Calculated properties

Q: What does r2SCAN, averaged at 300 K, over all directions give for α-Bi2O3?
A: The average hole effective mass is 1.35 m_e.